Within transition-state theory on r²SCAN+rVV10, the reaction C4H9S* + H* → BuSH at a full inhibitor layer of butanethiol (bound by BuSH + OH* → C4H9S* + H2O; 3.8 per nm²) on hydroxylated monoclinic HfO2(-111), with 2.3 terminal OH and 2.3 bridging OH per nm² (1.31 nm² cell) (remark: this method missed its lab check on layers' densities and losses) is found to have an Arrhenius desorption energy E_des of the gaseous product, T = 250 °C of 1.17 eV, a lg(A/s⁻¹), desorption of the gaseous product, T = 250 °C of 18.0 and a log10(k_des/s⁻¹) of the gaseous product at 250 °C of 6.7.